Calculations on InSe4Sn2 (#122) with r2SCAN+rVV10 yield a volume of 28.0 A^3/atom. Calculations on ordered Mo2In0.5Al0.5C (#187) with r2SCAN yield a volume of 13.9 A^3/atom. Calculations on CuInTiTe3 (P21/m) with r2SCAN+rVV10 yield a volume of 26.1 A^3/atom. Calculations on B4C3Rh4Y3 (#139) with r2SCAN yield a volume of 12.8 A^3/atom. Calculations on CsI6SbV (#149) with r2SCAN+U+rVV10 yield a volume of 46.9 A^3/atom. Calculations on F6LiMgV (#102) with r2SCAN+U yield a volume of 10.8 A^3/atom. Calculations on Rb2SnTe5 (#140) with r2SCAN+rVV10 yield a volume of 36.5 A^3/atom. With r2SCAN, we obtain for CaGe2LaMg2 (#164) a volume of 23.8 A^3/atom.